Q: What does harmonic transition-state theory on optB88-vdW//rev-vdW-DF2 give for dissociation of H from adsorbed SiHOC(CH3)(CHC(CH3)(O)), leaving SiOC(CH3)(CHC(CH3)(O))* with H* also adsorbed, at Ru(10-15) (remark: the same calculation in rev-vdW-DF2 missed its lab check on barriers; a bond is so stretched that an adsorbate may be little more than its pieces)?
A: The log10 of the forward rate constant in s⁻¹ (200 °C) is 11.2, the log10 of the forward rate constant in s⁻¹ (300 °C) is 11.5 and the log10 of the forward rate constant in s⁻¹ (400 °C) is 11.7.